F at the asymmetric 60° grain boundary (-9 3 4)/(-5 -1 20) in C11b MoSi2, most stable arrangement found, 3.32 solute atoms per nm²
functional: RPBE
remark: not checked against measurements; the solute changed the boundary's structure; a lower structure may exist
segregation energy from its most stable site in bulk MoSi2 (negative if bound) (mean per solute atom): -4.42 eV